DFT results

According to G0W0 from r2SCAN, Cs2Sb3Te6 (C2/m) has a band narrowing at EF from r2SCAN to G0W0 of -1 %, an occupied band width W_occ (G0W0 starting from r²SCAN) of 4.75 eV and a Fermi-level renormalisation factor Z from single-shot GW on r²SCAN of 0.653.

At the hybrid DFT (HSE06) level, WO3 (tungsten oxide) (P21/c) shows a calculated lowest direct bandgap of 3.11 eV. Experimentally, WO3 (monoclinic, P21/c) has a band gap of 2.8 eV.

According to r2SCAN+rVV10, wurtzite-stannite Cu2CdSiSe4 has a net magnetization of 0.00 μB per atom.

According to hybrid DFT (HSE06), NaBiTe2 (sodium bismuth telluride) (R-3m) has a calculated lowest direct bandgap of 1.86 eV and a calculated fundamental gap including spin–orbit effects of 0.76 eV.

According to r2SCAN+rVV10, La2O2Te (P-3m1) has a G-modulus of 47 GPa and a Young's modulus of 121 GPa.

According to DFT (r2SCAN), ordered Cd0.2Zn0.8S (I-4) has a G-modulus of 31 GPa and a Young's modulus of 81 GPa.

At the DFT (r2SCAN) level, Ta4MoC4 (P3m1) shows a G-modulus of 169.7 GPa and a Young's modulus of 430 GPa.

According to DFT (r2SCAN), Y3Sb2Te (I4/mmm) has a mean atomic volume of 29.7 A^3/atom.

At the DFT (r2SCAN) level, MgGeTeO6 (P-31c) shows a lattice thermal conductivity along the most conductive direction at room temperature (BTE, r2SCAN) of 14.70 W/mK and an increase in κL from natural abundance to isotopically pure at room temperature in r2SCAN of 3.42 %.

According to TASK, CaNd2ZrN4 (Fmm2) (remark: 4f levels left out) has a calculated band gap Eg of 1.47 eV.

According to r2SCAN+rVV10, Bi3ScSe6 (bismuth scandium selenide) (P21/m) has a ρ of 6.95 g cm⁻³, an energy above the convex hull of competing phases of 85 meV/atom and a cohesive energy of 3.54 eV per atom.

At the strained cells' levels (r2SCAN, without spin-orbit coupling) level, ordered KTe0.5Se1.5 (P21/c) shows an electron DP constant of 1.3 eV.

According to hybrid DFT (HSE06), Mg2SiSe4 (Pnma) (temperature: 300) has a BTE-predicted c-direction phonon thermal conductivity κph at room temperature in HSE06 of 3.75 W/mK.

At the DFT (r2SCAN) level, MgGa2GeN4 (I-42m) shows a mean atomic volume of 11.6 A^3/atom.

At the DFT (r2SCAN) level, Sn3(PO4)2 (P21/c) shows a formation enthalpy of -1.99 eV per atom.

According to DFT (r2SCAN), Pd2InSe3 (palladium indium selenide) (P-3m1) has a formation enthalpy of -0.46 eV per atom.

According to DFT (r2SCAN), BiSc4Te3 (bismuth scandium telluride) (I4/mmm) has a G-modulus of 35 GPa and a Young's modulus of 89 GPa.

At the DFT (r2SCAN) level, the (013) surface of NbW3Mo2 (Imma) shows a work function of 4.07 eV.

At the DFT (r2SCAN) level, Tm2Te4O11 (C2/c) (gap: own, wavelength: 589, thickness: 500) (remark: 4f levels left out) shows a calculated absorption onset offset E_onset − Eg of 0.10 eV, a calculated Kane energy at the minimum direct band gap of 0.29 eV, a refractive index at 589 nm of 2.15 and a double refraction for 589 nm light of 0.263.

According to Boltzmann equation in the hybrid HSE06, LaY3Sc4O12 (lanthanum yttrium scandium oxide) (Pm) has a relative coherence contribution to the lattice thermal conductivity at room temperature (BTE, HSE06) of 22.96 %, a κL,max/κL,min at room temperature (HSE06, BTE) of 1.20, a smallest eigenvalue of κ_lat (HSE06, phonon BTE, T = 300 K) of 2.46 W/mK, an average phonon linewidth as a percentage of frequency at room temperature from a BTE calculation at the HSE06 level of 3.88 %, an orientationally averaged κph at room temperature from the BTE with HSE06 force constants of 2.73 W/mK and a HSE06 mean lattice thermal conductivity κ_lat at room temperature including boundary scattering in 20 nm grains of 1.62 W/mK.

At the hybrid DFT (HSE06) level, FeIrO4 (iron iridium oxide) (Cmmm) (temperature: 300) (remark: without scattering by spins) shows a lattice contribution to the thermal conductivity at room temperature, maximum over all directions (Boltzmann transport, HSE06) of 46.83 W/mK, an isotropic average of κl at room temperature in the absence of isotopic disorder (HSE06 Boltzmann transport calculation) of 28.52 W/mK, an aa component of the lattice thermal conductivity tensor at room temperature (phonon Boltzmann equation, DFT-HSE06) of 15.37 W/mK, a κ_lat along the b axis at room temperature from the phonon Boltzmann equation in HSE06 of 22.96 W/mK and a BTE-predicted c-direction phonon thermal conductivity κph at room temperature in HSE06 of 46.83 W/mK.

According to G0W0 from r2SCAN, CsCl-type CaO has a calculated min. direct gap (G0W0, incl. SOC) of 5.82 eV and a calculated Eg,dir − Eg (G0W0+SOC) of 0.35 eV.

According to DFT (r2SCAN), the (101) surface of AgMnInTe3 (I-42d) has an E_surf of 0.47 J m-2.

At the Boltzmann equation in r2SCAN+rVV10 level, K4HgP2 (potassium mercury phosphide) (R-3m) shows a relative coherence contribution to the lattice thermal conductivity at room temperature (BTE, r2SCAN) of 7.46 %, a max/min LTC anisotropy at room temperature (DFT-r2SCAN + BTE) of 1.03, a smallest eigenvalue of the κL tensor at room temperature (r2SCAN-BTE) of 1.45 W/mK, a mean relative phonon linewidth at room temperature (BTE, r2SCAN) of 3.81 % and a mean phonon thermal conductivity κph at room temperature calculated using r2SCAN with van der Waals corrections of 1.47 W/mK.